DFT results

| formula | space group | functional | result |
|---|---|---|---|
| Rh5CuIn6 | P2/m, #10 | r2SCAN meta-GGA | interband ε2 (3 eV) 9.3; interband ε2 (5 eV) 10 |
| Mg5RhAu2In2 | P4/mbm, #127 | r2SCAN meta-GGA | interband ε2 (3 eV) 8.6; interband ε2 (5 eV) 2.9 |
| ordered W0.375Mo0.625 | Amm2, #38 | r2SCAN meta-GGA | interband ε2 (0.5 eV) 26; interband ε2 (0.75 eV) 24; interband ε2 (1 eV) 21; interband ε2 (1.25 eV) 18; interband ε2 (1.5 eV) 20; interband ε2 (2 eV) 30 |
| Sr2Al3Si | Pmm2 | r2SCAN meta-GGA | interband ε2 (3 eV) 17; interband ε2 (5 eV) 5.4 |
| ZrRu2 | P63/mmc, #194 | r2SCAN meta-GGA | interband ε2 (3 eV) 24; interband ε2 (5 eV) 11 |
| W2Ru3Ir3 | Pm, #6 | r2SCAN meta-GGA | interband ε2 (3 eV) 40; interband ε2 (5 eV) 14 |
| FeRuIr2 | P4/mmm | r2SCAN meta-GGA | interband ε2 (3 eV) 23; interband ε2 (5 eV) 7.8 |
| Sc6AsP5 | C2/m, #12 | r2SCAN meta-GGA | interband ε2 (3 eV) 12; interband ε2 (5 eV) 11 |
| Mg2CrH6 | Fm-3m, #225 | r2SCAN meta-GGA | interband ε2 (0.5 eV) 7.9; interband ε2 (0.75 eV) 1.0; interband ε2 (1 eV) 0.23; interband ε2 (1.25 eV) 0.06; interband ε2 (1.5 eV) 0.02; interband ε2 (2 eV) 0.00 |
| CaLa2YTe4 | P2/m, #10 | r2SCAN+rVV10 | interband ε2 (0.5 eV) 22; interband ε2 (0.75 eV) 4.5; interband ε2 (1 eV) 2.1; interband ε2 (1.25 eV) 1.9; interband ε2 (1.5 eV) 2.5; interband ε2 (2 eV) 2.6 |
| YAu4Zn6 | P-6m2, #187 | r2SCAN meta-GGA | interband ε2 (0.5 eV) 110; interband ε2 (0.75 eV) 61; interband ε2 (1 eV) 52; interband ε2 (1.25 eV) 39; interband ε2 (1.5 eV) 25; interband ε2 (2 eV) 17 |
| MgNiRh2 | I-4m2, #119 | r2SCAN meta-GGA | interband ε2 (3 eV) 12; interband ε2 (5 eV) 4.6 |
| ScHfPd2Al4 | Amm2, #38 | r2SCAN meta-GGA | interband ε2 (3 eV) 12; interband ε2 (5 eV) 11 |
| TiPd2Au2 | P21/m, #11 | r2SCAN meta-GGA | interband ε2 (3 eV) 19; interband ε2 (5 eV) 5.9 |
| BaNi3Sb2 | C2/m | r2SCAN meta-GGA | interband ε2 (0.5 eV) 56; interband ε2 (0.75 eV) 38; interband ε2 (1 eV) 24; interband ε2 (1.25 eV) 16; interband ε2 (1.5 eV) 12; interband ε2 (2 eV) 11 |
| Hf5NbC5 | C2/m, #12 | r2SCAN meta-GGA | interband ε2 (3 eV) 12; interband ε2 (5 eV) 9.4 |
| Y6Ni2Sb | Immm | r2SCAN meta-GGA | interband ε2 (0.5 eV) 69; interband ε2 (0.75 eV) 48; interband ε2 (1 eV) 33; interband ε2 (1.25 eV) 24; interband ε2 (1.5 eV) 20; interband ε2 (2 eV) 15 |
| LaPd2GaGe | P4/nmm, #129 | r2SCAN meta-GGA | interband ε2 (0.5 eV) 80; interband ε2 (0.75 eV) 39; interband ε2 (1 eV) 21; interband ε2 (1.25 eV) 17; interband ε2 (1.5 eV) 14; interband ε2 (2 eV) 12 |
| Mg3PdAu | Cmcm, #63 | r2SCAN meta-GGA | interband ε2 (0.5 eV) 103; interband ε2 (0.75 eV) 64; interband ε2 (1 eV) 28; interband ε2 (1.25 eV) 16; interband ε2 (1.5 eV) 11; interband ε2 (2 eV) 12 |
| BaAu4Ge12 | Im-3, #204 | r2SCAN meta-GGA | interband ε2 (3 eV) 20; interband ε2 (5 eV) 7.3 |
| YbIrSn | P-62m, #189 | r2SCAN meta-GGA | interband ε2 (0.5 eV) 99; interband ε2 (0.75 eV) 64; interband ε2 (1 eV) 32; interband ε2 (1.25 eV) 36; interband ε2 (1.5 eV) 25; interband ε2 (2 eV) 18 |
| YZrGe4 | Amm2, #38 | r2SCAN meta-GGA | interband ε2 (3 eV) 17; interband ε2 (5 eV) 12 |
| MgTa2Ir2 | P4/mbm, #127 | r2SCAN meta-GGA | interband ε2 (3 eV) 17; interband ε2 (5 eV) 14 |
| Sc5Ni2Si | I4/mcm, #140 | r2SCAN meta-GGA | interband ε2 (0.5 eV) 79; interband ε2 (0.75 eV) 47; interband ε2 (1 eV) 37; interband ε2 (1.25 eV) 27; interband ε2 (1.5 eV) 22; interband ε2 (2 eV) 16 |
| Sr3Pd2Zn2P4 | P-3m1, #164 | r2SCAN meta-GGA | interband ε2 (0.5 eV) 0.31; interband ε2 (0.75 eV) 2.8; interband ε2 (1 eV) 13; interband ε2 (1.25 eV) 3.8; interband ε2 (1.5 eV) 1.6; interband ε2 (2 eV) 6.2 |
| Rh2GeP | P21/c, #14 | r2SCAN meta-GGA | interband ε2 (3 eV) 16; interband ε2 (5 eV) 12 |
| La2Rh3Si | R-3m | r2SCAN meta-GGA | interband ε2 (0.5 eV) 39; interband ε2 (0.75 eV) 35; interband ε2 (1 eV) 38; interband ε2 (1.25 eV) 30; interband ε2 (1.5 eV) 26; interband ε2 (2 eV) 22 |
| Nb14WPd | Cmmm, #65 | r2SCAN meta-GGA | interband ε2 (0.5 eV) 126; interband ε2 (0.75 eV) 73; interband ε2 (1 eV) 49; interband ε2 (1.25 eV) 35; interband ε2 (1.5 eV) 28; interband ε2 (2 eV) 25 |
| VMo2B2 | P4/mbm, #127 | r2SCAN meta-GGA | interband ε2 (0.5 eV) 75; interband ε2 (0.75 eV) 49; interband ε2 (1 eV) 44; interband ε2 (1.25 eV) 39; interband ε2 (1.5 eV) 32; interband ε2 (2 eV) 27 |
| Zr5Sn3C | P63/mcm, #193 | r2SCAN meta-GGA | interband ε2 (0.5 eV) 36; interband ε2 (0.75 eV) 27; interband ε2 (1 eV) 21; interband ε2 (1.25 eV) 19; interband ε2 (1.5 eV) 20; interband ε2 (2 eV) 18 |
| TiPd5Au6 | Cmmm, #65 | r2SCAN meta-GGA | interband ε2 (3 eV) 13; interband ε2 (5 eV) 5.3 |
| Mn3Fe5 | Cmmm, #65 | r2SCAN meta-GGA | interband ε2 (3 eV) 16; interband ε2 (5 eV) 6.8 |